Q: What does optB88-vdW//rev-vdW-DF2 give for the decomposition of *HCOOH to *HCO and *OH on CO-modified Rh(211) (CO coverage 9.4 nm⁻²) (cell cross-section 1.07 nm^2) (remark: the same calculation in rev-vdW-DF2 missed its lab check on clean surfaces' barriers)?
A: The activation barrier relative to the adsorbed reactant is 1.96 eV, the E_TS − E(separately adsorbed products) is 1.39 eV, the transition-state energy relative to the gas-phase reactant is 1.18 eV and the transition-state destabilization relative to the clean surface, both energies referenced to the gas (positive = less stable) is 1.57 eV.

Task: estimate the optB88-vdW//rev-vdW-DF2 result for the reaction CHCHCC(O)CH2CH2CC* → CCHCC(O)CH2CH2CC* + H* on Ir(100) (remark: the same calculation in rev-vdW-DF2 missed its lab check).
Answer: activation barrier relative to the adsorbed reactant 1.25 eV

Q: What does r2SCAN+rVV10//rev-vdW-DF2 give for bond cleavage in adsorbed SiHBr₃ yielding SiHBr₂* + Br* on the Mo/Si termination of tetragonal MoSi₂(110) (remark: the same calculation in rev-vdW-DF2 missed its lab check; it probably has a faster way to split; the saddle is mainly another motion than the bond's breaking; further bonds break past the saddle)?
A: The activation barrier relative to the adsorbed reactant is 0.30 eV and the transition-state energy relative to the gas-phase reactant is -2.01 eV.

Q: What does rev-vdW-DF2 give for the reaction Mo(acac)3* → Mo(CH₃C(O)CC(CH₃)O)(acac)2* + H* on Mo(110) predosed with 3.4 C₂H₅ per nm² (1.75 nm² cell, acac: acetylacetonate) (remark: this method missed its lab check on clean surfaces' barriers)?
A: The activation barrier relative to the adsorbed reactant is 0.21 eV, the transition-state energy relative to the gas-phase reactant is -3.65 eV and the transition-state destabilization relative to the clean surface, both energies referenced to the gas (positive = less stable) is 2.54 eV.